DFT results

transition-state theory on optB88-vdW//r2SCAN+rVV10 predicts that the reaction C4H11Si* → C4H9* + H2Si* at a full inhibitor layer of butylsilane (bound by SiH3(nBu) → SiC4H11* + ½ H2; 4.7 per nm²) on clean W(110) (1.48 nm² of surface per supercell) (remark: r2SCAN+rVV10 missed its lab check on layers' densities and losses; a higher saddle may lie on the way; with estimated vibrations) has a forward Arrhenius activation energy at 250 °C of 2.04 eV, a 250 °C rate constant in the forward direction, as log10(k/s⁻¹) of -6.2 and a log10 of the gross forward rate per site in s⁻¹ at 250 °C, not corrected for the reverse reaction of -6.2.

optB88-vdW//r2SCAN+rVV10 gives the reaction [C8H19O3P]* + Ru(tmm)(CO)3 → [C8H19O3P]Ru(tmm)(CO)2* + CO (Ru(tmm)(CO)3 = tricarbonyl(trimethylenemethane)ruthenium) at a full inhibitor layer of octylphosphonic acid (bound by OctPO3H2 → PC8H18O3* + ½ H2; 5.7 per nm²) on clean Ru(0001) (1.57 nm² of surface per supercell) (remark: not checked against measurements; a structure isn't fully relaxed; an inhibitor lifts off the surface, over an unknown barrier; from a constrained structure, not a true saddle) an apparent barrier (transition state vs. separated reactants) of 3.60 eV and a surface reaction barrier starting from the adsorbed state of 4.07 eV.

transition-state theory on HSE06-D3(BJ)//r2SCAN+rVV10 predicts that tricarbonyl(trimethylenemethane)ruthenium adsorbed on (0001)-oriented β-Si3N4 surface exposing 6.0 Si-H sites/nm² and 6.0 NH sites/nm² (1.50 nm² of surface per supercell) (remark: not checked against measurements) has an Arrhenius activation energy for molecular desorption (250 °C) of 0.52 eV, a log10 of the molecular desorption rate constant in s⁻¹ at 150 °C of 10.8, a log10 of the molecular desorption rate constant in s⁻¹ at 250 °C of 12.0 and a log10 of the molecular desorption rate constant in s⁻¹ at 350 °C of 12.8.

transition-state theory on rev-vdW-DF2//r2SCAN+rVV10 gives the reaction N-H* + MoCl5 → N-MoCl4* + HCl at a full inhibitor layer of butanethiol (bound by BuSH + NH2* → C4H9S* + NH3; 3.4 per nm²), less one molecule per cell, on Si(100)-(2×1), with one NH2 and one H on each dimer, and every NH2 on the same side of the row (1.18 nm² cell, gas at 10 Pa) (remark: not checked against measurements; from a constrained structure, not a true saddle; the products lie above the transition state; with estimated vibrations) a decadic logarithm of the rate coefficient in s⁻¹ for reaction out of the adsorbed state at 400 °C of 6.0.

r2SCAN+rVV10 gives HfCl4 adsorbed on a full inhibitor layer of butanethiol (bound by BuSH → C4H9S* + ½ H2; 5.6 per nm²), less one molecule per cell, on bare Cu(110) (1.08 nm² cell) a smallest separation between an Hf atom of the molecule and an H atom of an inhibitor of 3.09 Å, a Δz of the precursor's Hf from the undisturbed layer's top heavy atom, positive above it of 1.4 Å and a net charge of the adsorbed molecule by Bader charge analysis of 0.01 e.

rev-vdW-DF2//r2SCAN+rVV10 predicts that the reaction O-H* + MoCl5 → O-MoCl4* + HCl at a full inhibitor layer of (dimethylamino)trimethylsilane (bound by SiMe3(NMe2) + H* → SiC3H9* + C2H7N; 3.1 per nm²), less one molecule per cell, on surface-hydroxylated (-111)-oriented monoclinic HfO2 carrying 2.3 terminally bound and 2.3 bridged OH per nm² (1.31 nm² of surface per supercell) (remark: not checked against measurements; from a constrained structure, not a true saddle; the reference layer relaxed to a lower form) has an apparent barrier (transition state vs. separated reactants) of -0.52 eV, a surface reaction barrier starting from the adsorbed state of 0.44 eV and a ΔETS, inhibited minus uninhibited surface, each at its best site of 0.96 eV.

ωB97M-V//r2SCAN+rVV10 gives the reaction Ru(cymene)(chd·H)* + H2 → RuH(cymene)* + chd·H2 on amorphous SiO2 with an OH density of 4.1 nm⁻² and an adsorbed O-Ru(cymene)(chd·H)* left by O-H* + Ru(cymene)(chd) (1.45 nm² of surface per supercell) (remark: not checked against measurements; a structure isn't fully relaxed; one patch of a glass that a learned potential made; the precursor's own reaction is doubtful; the slab has a lower form) an energy change of reaction from isolated reactants to adsorbed products of 0.96 eV, an overall reaction energy, separated reactants to separated products of 0.83 eV and a product desorption energy of -0.13 eV.

rev-vdW-DF2//r2SCAN+rVV10 gives the reaction MoO2Cl2 → MoO2Cl* + Cl* at a full inhibitor layer of aniline (bound by aniline + OH* → C6H6N* + H2O; 3.3 per nm²) on hexagonal-phase La2O3(0001) hydroxylated to 10.0 OH groups/nm² (1.20 nm² of surface per supercell) (remark: not checked against measurements; other bonds change too; the slab has a lower form; the surface has many forms, and lower ones may exist) an energy change of reaction from isolated reactants to adsorbed products of -1.16 eV.

r2SCAN+rVV10 gives acetic acid adsorbed on bare cubic TaN(100), distorted (1.54 nm² cell) (remark: not checked against measurements; a structure isn't fully relaxed; the ideal slab's distortion is peculiar to this cell) an adsorption energy of the intact molecule, negative when bound of -1.80 eV.

optB88-vdW//r2SCAN+rVV10 gives the reaction Ru(chd)(CO)2* + H2 → RuH(chd)(CO)2* + H* (with that H on an atom that held the fragment) on amorphous MoO3 with 4.1 OH per nm² (a model of molybdenum's native oxide), carrying the product of Ru(chd)(CO)3 → Ru(chd)(CO)2* + CO (1.46 nm² cell) (remark: not checked against measurements; one patch of a glass that a learned potential made; the precursor's own reaction is doubtful) an energy change of reaction from isolated reactants to adsorbed products of -0.44 eV.

optB88-vdW//r2SCAN+rVV10 gives the reaction O-[C10H23Si]* + MoO2Cl2 → O-MoOCl2(O[C10H23Si])* at a full inhibitor layer of (dimethylamino)dimethyl(octyl)silane (bound by SiMe2(nOct)(NMe2) + H* → SiC10H23* + C2H7N; 2.7 per nm²), less one molecule per cell, on a-Al2O3 with an OH site density of 7.2 sites/nm² (1.11 nm² of surface per supercell) (remark: not checked against measurements; one patch of a glass that a learned potential made; the slab has a lower form) an apparent barrier (transition state vs. separated reactants) of 0.37 eV, a surface reaction barrier starting from the adsorbed state of 1.04 eV and an energy change of reaction from isolated reactants to adsorbed products of -0.91 eV.

optB88-vdW//r2SCAN+rVV10 predicts that Mo(CO)6 adsorbed on a full inhibitor layer of methanesulfonic acid (bound by MeSO3H → CH3SO3* + ½ H2; 5.6 per nm²) on bare TiN(100) surface (1.78 nm² of surface per supercell) (remark: not checked against measurements) has an adsorption energy of the intact molecule, negative when bound of -0.47 eV.

r2SCAN+rVV10 gives the reaction Ru(EtCp)2 → C14H17Ru* + H* (by C-H scission; Ru(EtCp)2 = bis(ethylcyclopentadienyl)ruthenium) on bare NiAl(110) surface (0.92 nm² of surface per supercell) (remark: this method missed its lab check on barriers; crowded by its periodic images) a surface reaction barrier starting from the adsorbed state of 0.77 eV and an apparent barrier (transition state vs. separated reactants) of -0.16 eV.

optB88-vdW//r2SCAN+rVV10 predicts that the reaction MoF6 → MoF5* + F* at a full inhibitor layer of pyridine (bound by pyridine → C5H4N* + ½ H2; 4.6 per nm²) on clean Mo(110) (1.54 nm² of surface per supercell) (remark: not checked against measurements; from a constrained structure, not a true saddle; the top may be a constrained point on the way into the layer) has an apparent barrier (transition state vs. separated reactants) of -0.71 eV and a ΔETS, inhibited minus uninhibited surface, each at its best site of 2.03 eV.

r2SCAN+rVV10 gives an inhibitor layer of aniline (bound by aniline → C6H6N* + H*) on bare CoSi2(111), ending in a Si-Co-Si trilayer (1.10 nm² cell, 0.9 molecules per nm²) an average N-Co bond length to the surface of 2.10 Å, an average N-Si bond length to the surface of 1.79 Å, a mean Bader charge summed over the atoms of a molecule's largest adsorbed fragment of -0.65 e and a difference in cell dipole moment, inhibited minus uninhibited surface (positive if its positive end points outward) of 0.54 e Å.

ωB97M-V//r2SCAN+rVV10 predicts that the reaction Ge-H* + HfCp(NMe2)3 → Ge-Hf(C5H5)(NMe2)2* + HNMe2 (HfCp(NMe2)3 = (cyclopentadienyl)tris(dimethylamido)hafnium) on dimerized (100) face of Si0.5Ge0.5 (2×1 reconstruction, every dimer atom singly H-terminated) (1.22 nm² of surface per supercell) (remark: r2SCAN+rVV10 missed its lab check on barriers; one random arrangement of the alloy) has a surface reaction barrier starting from the adsorbed state of 0.48 eV and an apparent barrier (transition state vs. separated reactants) of -0.33 eV.

RPBE//r2SCAN+rVV10 predicts that H2 adsorbed on a full inhibitor layer of ethanol (bound by EtOH → C2H5O* + H*; 5.1 per nm²) on bare C54-TiSi2(001) (1.57 nm² cell) (remark: r2SCAN+rVV10 missed its lab check on layers' densities and losses; the reference surface relaxed to a lower form; the slab has a lower form) has an adsorption energy of the intact molecule, negative when bound of 0.04 eV.

transition-state theory on optB88-vdW//r2SCAN+rVV10 gives the reaction HfCp(NMe2)3 → Hf(NMe2)3* + C5H5* (with further changes of bonds; HfCp(NMe2)3 = (cyclopentadienyl)tris(dimethylamido)hafnium) on bare (010) surface plane of NiSi (Pnma indexing, shortest cell edge along b) (1.13 nm² slab cell, gas phase at 10 Pa) (remark: r2SCAN+rVV10 missed its lab check on sticking probabilities; a lower path may exist; crowded by its periodic images; other bonds change too; the slab has a lower form; with estimated vibrations) a decadic logarithm of the rate coefficient in s⁻¹ for reaction out of the adsorbed state at 250 °C of -2.5.

r2SCAN+rVV10 gives bis(cyclopentadienyl)cobalt adsorbed on a full inhibitor layer of butanethiol (bound by BuSH → C4H9S* + ½ H2; 6.1 per nm²) on bare Co(0001) (1.47 nm² cell) (remark: not checked against measurements) an adsorption energy of the intact molecule, negative when bound of -0.35 eV.

transition-state theory on rev-vdW-DF2//r2SCAN+rVV10 (no better than guessing on published processes) predicts that the initial uptake of trihydrido(trimethylamine)aluminium with no inhibitor on bare TiN(100) versus amorphous Si3N4 with 4.3 NH2 and 4.3 NH per nm² (precursor at 10 Pa) (remark: this method missed its lab check on sticking probabilities; first steps on ideal surfaces, not a film's selectivity; one patch of a glass that a learned potential made; the slab has a lower form; this approach missed its lab check on selectivity; uptake on TiN(100) may be too high) has a log₁₀ of the uptake selectivity ratio, TiN(100) over Si3N4, at 150 °C of 0.0 and a log₁₀ of the uptake selectivity ratio, TiN(100) over Si3N4, at 250 °C of -0.1.